Simulation summary

ZrZnAl2 (space group P4/mmm) by GGA-PBEsol (remark: doubtful) -> mean Fermi velocity 8.042 10⁵ m/s
AgCdGaSe3 (space group Cm) by r²SCAN -> density 5.556 g/cm³, mean distance to the nearest neighbour 2.481 Å, lattice constant a 13.92 Å, lattice constant b 4.112 Å, lattice constant c 6.118 Å, β of the conventional cell 115.9 °
RuNiGaSi (space group Pmmm) by PET-OMat-S (machine-learned potential) (remark: without LO-TO splitting) -> highest zone-center phonon frequency 302 cm-1
TiPdSi (space group P-62m) by HSE -> computed band gap 0.00 eV
Cd2ZnS2Se (space group Imm2) by GGA-PBEsol -> formation energy -0.66 eV/atom
CdHgZn2TeSe3 (space group Cm) by r²SCAN -> volume 27.3 Å³/atom
tantalum monosulfide (space group P63/mmc) by GGA-PBEsol -> volume 14.9 Å³/atom
WC-type zirconium monosulfide (space group P-6m2) by r²SCAN -> density of states within about 0.4 eV of the Fermi level 0.156 states/eV per atom
MgLuNS (space group P4/mmm) by r²SCAN -> hole mass (harmonic mean over directions) 0.342 m_e
KGaO2 (space group P63/mmc) by B1WC -> computed band gap 4.78 eV
zirconium trisulfide (space group P21/m) by GFN1-xTB (tight binding) (remark: doubtful: it relaxed to a cell whose proportions differ from the given one's by over 8%) -> lowest optical phonon at the zone centre (negative if imaginary) 78.48 cm⁻¹
SmRh3C (space group Pm-3m) by mBEEF (remark: doubtful: the cell isn't fully relaxed) -> volume 14.5 Å³/atom
Mo2AuC (space group R-3m) by r²SCAN+SOC -> density of states within about 0.2 eV of the Fermi level 0.601 states/eV per atom, mean Fermi velocity 4.148 10⁵ m/s
Ba3SeTe2 (space group Immm) by DFT-LDA -> volume 38.4 Å³/atom
AcCuOTe (space group P4/nmm), +2% equibiaxial strain in (001), other strain components zero by GGA-PBEsol -> lowest optical phonon at the zone centre (negative if imaginary) -30.67 cm⁻¹
Sc3B4 (space group Immm) by rSCAN -> density of states within about 0.2 eV of the Fermi level 0.526 states/eV per atom
Ni7Ag (space group Fm-3m) by GGA-PBEsol -> formation energy 0.15 eV/atom
Fr2CaZnI6 (space group P-3m1) by PET-MAD-S 1.6 (machine-learned potential) (remark: without LO-TO splitting) -> highest zone-center phonon frequency 209 cm-1
La4S2TeSeH4 (space group C2/m), +2.4% biaxial strain in the (001) plane by r²SCAN -> longest distance from La to its first shell of neighbours 2.435 Å, strain normal to the (001) plane -1.178 %
In2PdNi (space group P4/mmm) by HSE -> elastic Debye temperature 272.9 K
Co2Sn2Si (space group P-3m1) by HSE -> density of states within about 0.2 eV of the Fermi level 0.463 states/eV per atom, elastic constant C11 216.1 GPa, elastic constant C12 95.40 GPa, elastic constant C13 53.88 GPa, elastic constant C33 76.02 GPa, elastic constant C44 -26.03 GPa
BaMg2P2 (space group I4/mmm) by DFT-LDA -> volume 22.7 Å³/atom
caesium borohydride (space group F-43m) by DSH -> computed band gap 9.34 eV
Sc2LaBiO6 (space group Cc) by GGA-PBEsol -> density 6.614 g/cm³, mean distance to the nearest neighbour 2.108 Å, lattice constant a 9.873 Å, lattice constant b 5.772 Å, lattice constant c 9.983 Å, β of the conventional cell 109.5 °
CdSb2 (space group I4122), +0.75% biaxial strain in the (110) plane by MACE-MPA-0 (machine-learned potential) -> volume 34.0 Å³/atom
Pt2Au3 (space group R-3m), under biaxial strain of +2% in the (0001) plane by OFR2 -> density of states within about 0.2 eV of the Fermi level 0.478 states/eV per atom, mean in-plane stress, positive in tension 4.390 GPa
Ti2ZnSn (space group P4/mmm) by GGA-PBEsol -> elastic constant C13 79.67 GPa, elastic constant C33 171.2 GPa, elastic constant C44 61.75 GPa, Drude plasma energy (mean over directions) 3.817 eV, Drude plasma energy (in the basal plane) 4.080 eV, Drude plasma energy (along c) 3.226 eV
alpha-O (space group C2/m), at 6 GPa by BLYP+D3 -> net magnetic moment 1.00 μB/atom
Y2CoNiB2N2 (space group P-4m2) by GGA-PBEsol -> phonon-limited resistivity at 300 K 21.0 μΩ cm
LaAgCdSb2 (space group P3m1) by PET-OMat-S (machine-learned potential) (remark: doubtful: the cell is unstable against strain in DFT) -> elastic constant C11 80.82 GPa, elastic constant C12 33.27 GPa, elastic constant C13 32.49 GPa, elastic constant C33 72.81 GPa, elastic constant C44 -4.56 GPa
SrCaRu2Si2 (space group P4mm) by PBEsol+DMFT -> largest lasting moment of a d shell in the paramagnet 0.029 μB, largest instantaneous moment of a d shell 1.374 μB, mass enhancement of the quasiparticles 1.056
HfV3C2N2 (space group P3m1) by PBEsol+DMFT -> computed band gap 0.00 eV